Computed values

- full-Heusler MnCo2Al, Rh_Co, 1 of 16 replaced: PBEsol substitution energy -0.38 eV
- Y5AuTe4, (001) film, about 9 Å thick (on the ordered crystal's own axes): optB88-vdW D(E) averaged from about 0.2 eV below to about 0.2 eV above E_F 0.708 states/eV per atom
- Mg2Zn5O7 in C2/m, Ag_Zn (site 1 of 3), 1 of 15 replaced: HSE06 (remark: doubtful) theoretical largest gap near E_F 1.720 eV
- AgIn2Te3I in Cm: sX-LDA theoretical lowest direct band-gap energy E_dir 0.989 eV